When LaScGe2O7 (space group C2, #5) is calculated with r2SCAN, the clamped-ion dielectric permittivity ε(∞) is 3.57, the ε_ion is 8.86, the refractive index n is 1.89, the optical birefringence is 0.072, the normal-incidence reflectance below the band gap is 0.095 and the electronic polarisability is 16.6 Å³ per formula unit.
We ran HSE06 on Ba2NbN3 (space group C2/c) and found that its clamped-ion dielectric permittivity ε(∞) is 5.56, its refractive index n is 2.36, its optical birefringence is 0.066, its normal-incidence reflectance below the band gap is 0.164 and its electronic polarisability is 17.4 Å³ per formula unit.
We ran r2SCAN on SrZrGe2O7 (space group C2, #5) and found that its clamped-ion dielectric permittivity ε(∞) is 3.43, its ε_ion is 9.29, its refractive index n is 1.85, its optical birefringence is 0.044, its normal-incidence reflectance below the band gap is 0.089 and its electronic polarisability is 16.4 Å³ per formula unit.
When CaV3O5 (space group P2_1/m, #11) is calculated with r2SCAN+U and HSE06, the clamped-ion dielectric permittivity ε(∞) is 5.85, the ε_ion is 37.7, the refractive index n is 2.42, the optical birefringence is 0.495, the normal-incidence reflectance below the band gap is 0.172 and the electronic polarisability is 14.0 Å³ per formula unit.
When BaSrPdF6 (space group Aea2, #41) is calculated with r2SCAN, the clamped-ion dielectric permittivity ε(∞) is 2.47, the ε_ion is 4.22, the refractive index n is 1.57, the optical birefringence is 0.034, the normal-incidence reflectance below the band gap is 0.049 and the electronic polarisability is 11.9 Å³ per formula unit.
When LaMg2VN4 (space group Pmn2_1, #31) is calculated with r2SCAN, the clamped-ion dielectric permittivity ε(∞) is 5.92, the ε_ion is 9.01, the refractive index n is 2.43, the optical birefringence is 0.185, the normal-incidence reflectance below the band gap is 0.174 and the electronic polarisability is 16.6 Å³ per formula unit.
When K2SnAs2S6 (space group P-3, #147) is calculated with HSE06, the clamped-ion dielectric permittivity ε(∞) is 5.33, the refractive index n is 2.31, the optical birefringence is 0.565, the normal-incidence reflectance below the band gap is 0.157 and the electronic polarisability is 39.1 Å³ per formula unit.
When Hg3AsS4Br (space group P6_3mc, #186) is calculated with HSE06, the clamped-ion dielectric permittivity ε(∞) is 6.10, the refractive index n is 2.47, the optical birefringence is 0.490, the normal-incidence reflectance below the band gap is 0.179 and the electronic polarisability is 35.3 Å³ per formula unit.
We ran r2SCAN on SrBiO2Br (space group Cmcm, #63) and found that its clamped-ion dielectric permittivity ε(∞) is 4.09, its ε_ion is 8.85, its refractive index n is 2.02, its optical birefringence is 0.156, its normal-incidence reflectance below the band gap is 0.114 and its electronic polarisability is 12.9 Å³ per formula unit.
When TlMgAsO4·6H2O (space group Pmn21) is calculated with HSE06, the clamped-ion dielectric permittivity ε(∞) is 2.54, the refractive index n is 1.59, the optical birefringence is 0.009, the normal-incidence reflectance below the band gap is 0.052 and the electronic polarisability is 19.4 Å³ per formula unit.
We ran HSE06 on stannite Cu2CdGeS4 and found that its clamped-ion dielectric permittivity ε(∞) is 6.74, its refractive index n is 2.60, its optical birefringence is 0.059, its normal-incidence reflectance below the band gap is 0.197 and its electronic polarisability is 24.8 Å³ per formula unit.
We ran r2SCAN on hexagonal Li3Sb (space group P6_3/mmc, #194) and found that its clamped-ion dielectric permittivity ε(∞) is 7.17, its ε_ion is 4.31, its refractive index n is 2.68, its optical birefringence is 0.055, its normal-incidence reflectance below the band gap is 0.208 and its electronic polarisability is 12.7 Å³ per formula unit.